Computed values

| Compound | Functional | Remark | Bond dissociation energy at 0 K [eV] |
|---|---|---|---|
| gas-phase dissociation B(CH2tBu)Cl2 → B(CH2tBu)Cl + Cl | B2GP-PLYP-D3(BJ)//ωB97X-D3(BJ) | not checked against measurements | 5.07 |